Simulation summary

We ran DFT (r2SCAN) on monoclinic RuGe2 (C2/m) and found that its bulk modulus B0 is 158 GPa.

When orthorhombic Co7Pd2B (Cmcm) is calculated with DFT (r2SCAN), the bulk modulus B0 is 194 GPa.

We ran DFT (r2SCAN) on cubic Ba4Be3Si20 (Pm-3n) and found that its bulk modulus B0 is 78 GPa.

When orthorhombic FeCo2Pt3 (Cmmm) is calculated with DFT (r2SCAN), the bulk modulus B0 is 221 GPa.

We ran DFT (r2SCAN) on BaSiF6 (F-43m) and found that its bulk modulus B0 is 34 GPa.

When tetragonal FeAl2O4 (ferrous aluminate) (I41/amd) is calculated with r2SCAN+U+rVV10, the bulk modulus B0 is 209 GPa. In experiments on FeAl2O4 (hercinite, Fd-3m), the bulk modulus is 210.3 GPa (adiabatic).

We ran DFT (r2SCAN) on monoclinic Be3WMo2N6 (Cm) and found that its bulk modulus B0 is 249 GPa.

When trigonal MnAl2Te4 (P-3m1) is calculated with r2SCAN+rVV10, the bulk modulus B0 is 30 GPa.

When trigonal VCr3Al2 (P-3m1) is calculated with DFT (r2SCAN), the bulk modulus B0 is 123 GPa.

We ran DFT-PBEsol on hexagonal Nd3Tb3CrSbTe (P-6) and found that its bulk modulus B0 is 56 GPa.

We ran r2SCAN+rVV10 on CaSn3Te4 (Pm-3m) and found that its bulk modulus B0 is 45 GPa.

When tetragonal MgCoGe (P4/nmm) is calculated with DFT (r2SCAN), the bulk modulus B0 is 89 GPa.

We ran r2SCAN+U on LiMnRhO4 (P4122) and found that its bulk modulus B0 is 136 GPa.

We ran DFT (r2SCAN) on tetragonal Mn2Pd2Al (I4/mmm) and found that its bulk modulus B0 is 129 GPa.

We ran r2SCAN+rVV10 on trigonal GeSb6I2 (P-3m1) and found that its bulk modulus B0 is 26 GPa.

We ran DFT (r2SCAN) on rhombohedral Cd3IrO6 (R-3) and found that its bulk modulus B0 is 137 GPa.